Calculated properties

When Ce on Zn's site in Zn4SeS3 (P-43m) (an ordered alloy) is calculated with r²SCAN, the Bader charge on Ce for defect charge state q = +2 is 1.97 e, the Bader charge on Ce for defect charge state q = +1 is 1.86 e and the Bader charge on Ce for defect charge state q = 0 is 1.59 e.